Y₃Al₅N₈ [Cm] | PET-OMat-S (machine-learned potential) | wavenumber of the lowest-lying optical phonon at the Brillouin zone centre (negative if imaginary) 93.78 1/cm
fluorite-type Al₂Cu, -2% biaxial strain in the (001) plane | DFT-LDA | wavenumber of the lowest-lying optical phonon at the Brillouin zone centre (negative if imaginary) 276.8 1/cm
Al3PAs2 [Imm2] | PBEsol+D3(BJ) | wavenumber of the lowest-lying optical phonon at the Brillouin zone centre (negative if imaginary) 88.78 1/cm
CaPbSn₂O₆ [P4/mmm] | SevenNet-0+D3(BJ) (machine-learned potential) | wavenumber of the lowest-lying optical phonon at the Brillouin zone centre (negative if imaginary) -203.1 1/cm
CdHg2Se3 [C222] | Stillinger-Weber (force field) | wavenumber of the lowest-lying optical phonon at the Brillouin zone centre (negative if imaginary) 57.89 1/cm
SnSi₃O₈ [C2] | DFT (PBE) | wavenumber of the lowest-lying optical phonon at the Brillouin zone centre (negative if imaginary) 69.80 1/cm
antimony telluride (Sb₂Te₃), 2D sheet, -3% biaxial strain in its plane | DFT (PBEsol) | wavenumber of the lowest-lying optical phonon at the Brillouin zone centre (negative if imaginary) 48.63 1/cm
wurtzite gallium arsenide [P6₃mc], -0.75% uniaxial strain along [0001] | MACE-MPA-0+D3(BJ) (machine-learned potential) | wavenumber of the lowest-lying optical phonon at the Brillouin zone centre (negative if imaginary) 67.91 1/cm
zinc selenide (ZnSe) [P4/nmm], -1.5% biaxial strain in the (001) plane | PBEsol+D3(BJ)-ATM | wavenumber of the lowest-lying optical phonon at the Brillouin zone centre (negative if imaginary) 84.05 1/cm
rock-salt LaAs [Fm-3m], +0.5% uniaxial strain along [111] | revPBE+D3(BJ) | wavenumber of the lowest-lying optical phonon at the Brillouin zone centre (negative if imaginary) 142.1 1/cm
Ga₂Al₂AsSb₃ [R3m], -2.25% uniaxial strain along [0001], other dimensions held | DFT (PBEsol) | wavenumber of the lowest-lying optical phonon at the Brillouin zone centre (negative if imaginary) 35.27 1/cm
baddeleyite-type titanium dioxide [P2₁/c] | DFT (PBEsol) | wavenumber of the lowest-lying optical phonon at the Brillouin zone centre (negative if imaginary) 136.0 1/cm | average high-frequency dielectric constant 7.721 | long-wavelength index of refraction (isotropic average) 2.779; vs experimental value: TiO2 (phase not stated): refractive index 2.7; TiO2 (rutile, P42/mnm): electronic permittivity 7.37 (weighted mean over directions)
MgZnO₂ [Pmn2₁], -3% uniaxial strain along [010], other dimensions held | DFT (PBE) | wavenumber of the lowest-lying optical phonon at the Brillouin zone centre (negative if imaginary) 108.0 1/cm
Zn₃S₂Se [P3m1], at 6 GPa | DFT (PBEsol) | wavenumber of the lowest-lying optical phonon at the Brillouin zone centre (negative if imaginary) 47.88 1/cm
lonsdaleite germanium, +1.5% biaxial strain in the (0001) plane | DFT (PBE) | wavenumber of the lowest-lying optical phonon at the Brillouin zone centre (negative if imaginary) 52.52 1/cm
CdBi2 [I4122] | PET-MAD-S 1.6 (machine-learned potential) | wavenumber of the lowest-lying optical phonon at the Brillouin zone centre (negative if imaginary) 23.12 1/cm
Zr2CoAuIn [Cmmm] | MACE-MPA-0 (machine-learned potential) | wavenumber of the lowest-lying optical phonon at the Brillouin zone centre (negative if imaginary) 58.65 1/cm
Cu₃TeS₃Cl [R3m], +1.6% biaxial strain in the (0001) plane, other dimensions held | SevenNet-0 (machine-learned potential) | wavenumber of the lowest-lying optical phonon at the Brillouin zone centre (negative if imaginary) 41.67 1/cm
WMoSe4 [P-6m2] | PET-OMat-S+D3(BJ) (machine-learned potential) | wavenumber of the lowest-lying optical phonon at the Brillouin zone centre (negative if imaginary) 23.81 1/cm
SiGe [R3̄m], -0.5% biaxial strain in the (0001) plane | Tersoff (force field) | wavenumber of the lowest-lying optical phonon at the Brillouin zone centre (negative if imaginary) 126.7 1/cm
K₂AgGaF₆ [Fm3̄m] | DFT (PBEsol) | wavenumber of the lowest-lying optical phonon at the Brillouin zone centre (negative if imaginary) -79.69 1/cm
Zn₂SSe [R3m] | DFT (PBEsol) | wavenumber of the lowest-lying optical phonon at the Brillouin zone centre (negative if imaginary) 60.91 1/cm | average high-frequency dielectric constant 6.725 | long-wavelength index of refraction (isotropic average) 2.593
W₃MoS₈ [P6̄m2] | PBE+D3(BJ) | wavenumber of the lowest-lying optical phonon at the Brillouin zone centre (negative if imaginary) 20.44 1/cm | average high-frequency dielectric constant 11.92
Zr₄AlIn [P6̄m2] | PET-OMAD-S (machine-learned potential) | wavenumber of the lowest-lying optical phonon at the Brillouin zone centre (negative if imaginary) 76.48 1/cm